Ga$_{4}$Sb$_{3}$Bi (space group P$\bar{4}$3m, cubic), +1.6% equibiaxial strain in (001) by LDA → near-Fermi-level density of states (DOS, window half-width ≈ 0.2 eV) 0.030 states/eV per atom
cobalt platinum nickel silicide Co$_{2}$PtNiSi$_{4}$ (space group Pm, monoclinic), +2% equibiaxial strain in (010) by PBE → near-Fermi-level density of states (DOS, window half-width ≈ 0.2 eV) 0.334 states/eV per atom
L10 PdZn (space group P4/mmm), -1% uniaxial strain along [100] by PBE → near-Fermi-level density of states (DOS, window half-width ≈ 0.2 eV) 0.222 states/eV per atom, average v$_{F}$ 10.66 10⁵ m/s, ΔE vs. the undeformed cell 0.714 meV/atom, σ$_{uniaxial}$ (tensile > 0) -1.441 GPa
hexagonal WC (space group P-6m2), on the lattice of WN by PBEsol → near-Fermi-level density of states (DOS, window half-width ≈ 0.2 eV) 0.133 states/eV per atom
chromium manganese gallium germanide CrMn$_{5}$GaGe (space group Amm2, orthorhombic), [001]–[010] shear strain: +5.4% by PBEsol (remark: doubtful) → near-Fermi-level density of states (DOS, window half-width ≈ 0.2 eV) 1.022 states/eV per atom, spin polarisation near the Fermi level 24.24 %, largest atomic spin magnetic moment 1.595 μ_B, ΔE vs. the undeformed cell 7.590 meV/atom, shear stress 3.894 GPa
magnesium nickel phosphide Mg$_{2}$Ni$_{3}$P (space group R$\bar{3}$m, rhombohedral) by PBEsol → near-Fermi-level density of states (DOS, window half-width ≈ 0.2 eV) 0.504 states/eV per atom
Li2CdSnGa2 (space group R3m) by r2SCAN → near-Fermi-level density of states (DOS, window half-width ≈ 0.2 eV) 0.345 states/eV per atom
intermetallic AgSn$_{3}$ (space group Pm$\bar{3}$m, cubic) by r2SCAN+D3(BJ) (remark: doubtful: the k-mesh, or the interpolation on it, may be too coarse) → near-Fermi-level density of states (DOS, window half-width ≈ 0.2 eV) 0.359 states/eV per atom, average v$_{F}$ 8.643 10⁵ m/s
niobium titanium nitride Nb$_{4}$TiN$_{5}$ (space group I4/mmm, tetragonal), +1% equibiaxial strain in (100), other strain components zero by r2SCAN (remark: doubtful) → near-Fermi-level density of states (DOS, window half-width ≈ 0.2 eV) 0.430 states/eV per atom
fcc Pt by WC → near-Fermi-level density of states (DOS, window half-width ≈ 0.2 eV) 1.818 states/eV per atom, average v$_{F}$ 4.238 10⁵ m/s, VRH shear modulus G 64.60 GPa, VRH Young's modulus 180.1 GPa, stiffness matrix element C11 348.9 GPa, stiffness matrix element C12 249.2 GPa; vs experimental value: shear modulus = 60.9 GPa (fcc), Young's modulus = 170 GPa (fcc), C11 = 346.7 GPa (cubic, single crystal), C12 = 251 GPa (fcc)
ε-Fe by LDA → near-Fermi-level density of states (DOS, window half-width ≈ 0.2 eV) 1.190 states/eV per atom, average v$_{F}$ 3.803 10⁵ m/s
fluorite HfH2 (space group Fm-3m) by r2SCAN → near-Fermi-level density of states (DOS, window half-width ≈ 0.2 eV) 0.391 states/eV per atom, average v$_{F}$ 2.914 10⁵ m/s